Computed values

α-quartz SiO₂(0001) slab with geminal silanols at 9.7 per nm², band of the Si-O stretch of OH bonded to Si (mixed with the bend of OH bonded to Si; motion of the slab's own bonds; the lower in wavenumber of 2 such; one mode per cell) at the reacting site after the step O-H* + HfCl4 → O-HfCl3* + HCl, cell area 1.4 nm² by rev-vdW-DF2 (remark: such values missed their lab check in r2SCAN+rVV10; the product may have lower forms; less sure, as it couples to atoms that were held) -> harmonic vibrational frequency 887 cm-1